First-principles data

| formula | case | theory | remark | result |
|---|---|---|---|---|
| oxygen vacancy with 2 incorporated hydrogen atoms near the interface of amorphous SiO2 on amorphous InGaZnO4 | at a depth of 0.3 Å in amorphous SiO2 from interface 1 | DFT-r2SCAN | one site in one model; the passivant doesn't stay bonded at the defect; its depth differs with its charge; the same calculation in HSE06 missed its lab check | Et − Ev (+4/+2), a-InGaZnO4 0.51 eV |
| extra H atom at an interstitial site near the amorphous Al2O3/amorphous InGaZnO4 interface | 2.1 Å from interface 1 in a-InGaZnO4, bonded to 1 O for q = +1 and to 1 Zn for q = -1 | HISS | one site in one model; a metastable level in HSE06; the same calculation in HSE06 missed its lab check | Et − Ev (0/-1), a-InGaZnO4 2.28 eV |